low-density amorphous InGaZnO4 (5.24 g/cm³), O atom (bonded to 2 In and 2 Zn; 3.37 Å from the defect) at interstitial H (charge +1; as a hydroxyl; nearest metals Zn at 2.5 Å, Zn at 2.6 Å, Zn at 2.6 Å, In at 2.7 Å and In at 3.2 Å) by LAK on r²SCAN geometries (remark: such values missed their lab check; a learned potential made the glass; includes a lasting rearrangement of the glass) -> quadrupole coupling C_Q of ¹⁷O -1.44 MHz